DFT results

amorphous In-Zn oxide (In:Zn = 1:5), O atom (bonded to 4 Zn; 2.83 Å from the defect) at an O vacancy with one H 4.0 Å away (charge -1; as H on metal; the missing O was bonded to 4 Zn; the metals nearest to the vacant site are In at 1.9 Å, Zn at 2.0 Å, Zn at 2.0 Å, Zn at 2.0 Å and In at 3.2 Å) | r2SCAN (remark: not checked against measurements; a learned potential made the glass; it may ionize in a larger cell; metals trap two of the electrons, and in HSE06 such forms are almost never as stable as charge +1; without the cell's charged background, about 0.2 eV higher per unit of positive charge; with the core hole its sign may differ) | initial-state O 1s binding-energy shift (relative to its element's mean in the defect-free film) 0.04 eV | initial-state O 1s binding-energy shift (relative to the same atom without the defect) -0.03 eV
amorphous mixed oxide of indium, gallium and zinc in the atomic proportions 2:1:3, O atom (bonded to 1 In and 2 Ga; 3.34 Å from the defect) at interstitial H (charge +1; as a hydroxyl; nearest metals Ga at 2.4 Å, Zn at 2.6 Å, Zn at 2.7 Å, In at 2.7 Å and Ga at 3.0 Å) | r2SCAN (remark: not checked against measurements; a learned potential made the glass; without the cell's charged background, about 0.2 eV higher per unit of positive charge; with the core hole its sign may differ) | initial-state O 1s binding-energy shift (relative to its element's mean in the defect-free film) -0.54 eV | initial-state O 1s binding-energy shift (relative to the same atom without the defect) -0.16 eV